Crystal  Symmetry  Method  B0 [GPa]
Au2IrMn2  I4/mmm  r2SCAN  155
BaMgP2Zn  P-3m1  r2SCAN  59
CdSi4P4Cl2  P63mc  r2SCAN+rVV10  37
BaO6PbV2  I4mm  r2SCAN  64